LiZrRhSn (F-43m), neutral lithium-on-zirconium antisite defect (Li<sub>Zr</sub>), vs. pure elements, 32 atoms/cell by r2SCAN+D3(BJ) -> formation energy 2.23 eV
YInSe3 (R3m), I substituting for Se (next to 1 In), 1 in 21 by LDA (remark: doubtful: it includes the strain energy of another functional's geometry) -> substitution energy 0.09 eV
Hf<sub>3</sub>RhCo<sub>2</sub>Al<sub>3</sub>(10-10) surface (P-62m), film 17.8 angstroms in thickness by PBEsol -> calculated band gap 0.00 eV
Ti<sub>4</sub>Co<sub>3</sub> (P6<sub>3</sub>/m) by r2SCAN -> volume 13.6 Å³/atom